Computed values

tetragonal YLiS₂ [I4₁/amd, tetragonal], neutral Li-on-Y antisite defect, 32-atom supercell
functional: hybrid DFT (HSE06)
calculated largest gap near E_F: 2.717 eV
calculated electronic gap between occupied and empty levels: 0.000 eV
total spin moment m_s of the cell: 2 μ_B
largest single-site spin moment (m_max): 0.158 μ_B

InGa2Al5N8 [Pmm2], neutral N vacancy (site 2 of 6), 32-atom cell
functional: DFT (r2SCAN)
remark: doubtful: the moment doesn't fit the electron count, so bands are partly filled on this k-mesh
calculated largest gap near E_F: 1.770 eV
calculated electronic gap between occupied and empty levels: 0.000 eV

HfTiGe2O8 [Cm]
functional: DD-PBE0
calculated largest gap near E_F: 5.186 eV
calculated electronic gap between occupied and empty levels: 5.186 eV

rhombohedral Zn₅CdTe₆ [R3, rhombohedral], Al incorporated on the Zn sublattice (site 3 of 3), 1/20 substitution
functional: hybrid DFT (HSE06)
calculated largest gap near E_F: 1.945 eV
calculated electronic gap between occupied and empty levels: 0.000 eV